Calculated properties

When a Hf atom (in C6H16HfN2; bonded to 2 N, and to 3 O of the surface) of the adsorbed product of the step O-H* + O-Hf(NEtMe)3* → (O)2Hf(NEtMe)2* + HNEtMe (earlier: Hf(NEtMe)4 binds at O-H and loses NEtMe as HNEtMe) on monoclinic HfO2(-111) hydroxylated to 2.3 bridged and 2.3 terminal OH groups/nm² (coverage 0.76 per nm²) is calculated with r²SCAN on r²SCAN+rVV10 geometries (remark: the product may have lower forms), the Bader charge of Hf (ground state) is 2.44 e, the Bader charge of Hf (with the core hole, counting its charge) is 2.52 e and the adsorbate's gain of Bader electrons with the core hole (which overstates the charge transfer) is 0.49.